Simulation summary

Crystal	Symmetry	System	Theory	Remark	Migration barrier (within the (110) plane) [eV]	Upper bound on the migration barrier (in all three dimensions) [eV]	Top of the highest hop in which the guest moves (above the lowest guest-vacancy pair) [eV]
copper dialuminide	I4/mcm, tetragonal	Sn diffusion via vacancies, substituting for Al, as a complex with a vacant Al site	optB86b-vdW on r2SCAN geometries	not checked against measurements; an upper bound; activation energies built on it missed their lab check	0.74	0.97	0.62